## IrLi<sub>3</sub>O<sub>4</sub> (P-1, No. 2), neutral vacancy on the O sublattice (next to 2 Ir and 4 Li), 32-atom supercell, referenced to the pure elements
GAM results
remark: doubtful: it includes the strain energy of another functional's geometry
E<sub>f</sub>: 1.71 eV

## Rh3Si (I4/mcm), (101) surface, 4.3 Å film
HSE06 results
computed energy band gap: 0.00 eV

## Ta<sub>2</sub>LiNaS<sub>4</sub> (P-3m1, No. 164)
r2SCAN results
average electron effective mass: 0.53 m₀

## AlY<sub>3</sub>N (Pm-3m, No. 221)
HISS results
density of electronic states g(E) within roughly 0.4 eV on either side of the Fermi level: 0.343 states/eV per atom